DFT results

The reaction Al* + F* + CF3COOH(g) → Al(CF3COO)* + HF(g) at a top Al atom (originally bonded to 3 O and 3 F) on α-Al2O3(0001) slab with a fluorinated surface holding 15.3 F per nm² (surface area of 1.37 nm² per cell) was studied in HSE06-D3(BJ)//r2SCAN+rVV10 (remark: not checked against measurements), where its reaction energy ΔE for taking up the ligand equals 0.81 eV.